β-silicon nitride, vacancy-phosphorus pair (V_N–P_Si), charge +1, spin 1/2, on the N site with 3 Si at a mean 1.74 Å, about C1 symmetry, nucleus: P with 3 N at 1.68 Å, part of the defect and with the most spin by DD-PBE0 on HSE06 geometries (remark: this charge is never the stable one) -> net spin on the atom (in its Voronoi cell) 0.285 electrons
rutile cell of 16 TiO2 formula units in which 1 Al and 1 Ta occupy Ti sites, lowest arrangement found, stress-free, space group Fmmm by LDA (remark: not checked against measurements) -> calculated band gap 1.86 eV